Simulation summary

Task: estimate the r2SCAN meta-GGA result for orthorhombic BaInCuS<sub>3</sub> (space group Cmcm, No. 63).
Answer: E<sub>form</sub> -1.21 eV atom⁻¹

Q: What does DFT (PBEsol) give for orthorhombic CdB<sub>2</sub>O<sub>4</sub> (space group Cccm, No. 66)?
A: The E<sub>form</sub> is -2.03 eV atom⁻¹.